Simulation summary

rev-vdW-DF2 gives one sulfur atom incorporated on the ruthenium sublattice of RuAl at 2.1 Å below the Al/Ru-terminated (110) face a signed vertical distance of S above the clean slab's top atoms of -1.53 angstrom, a S off-centering distance of 0.78 angstrom, a nearest-neighbor S–Ru distance of 2.33 angstrom, a nearest-neighbor S–Al distance of 2.53 angstrom, a q<sub>Bader</sub>(S) of -0.88 e and a maximum displacement of the host atoms of 0.71 angstrom.
rev-vdW-DF2 gives substitutional S at the Ni site 5.0 Å below the Ni/Si-terminated NiSi(010) surface (indexed with b < a < c) a signed vertical distance of S above the clean slab's top atoms of -4.90 angstrom, a S off-centering distance of 0.60 angstrom, a nearest-neighbor S–Si distance of 2.25 angstrom, a nearest-neighbor S–Ni distance of 2.25 angstrom, a q<sub>Bader</sub>(S) of -1.23 e and a maximum displacement of the host atoms of 0.35 angstrom.